First-principles data

HSE06 predicts that Mg3Se2Te (Cc, #9) has a theoretical lowest direct bandgap of 3.209 eV. HSE06 gives BiO3Sc (Pnma, #62) a theoretical lowest direct bandgap of 4.097 eV.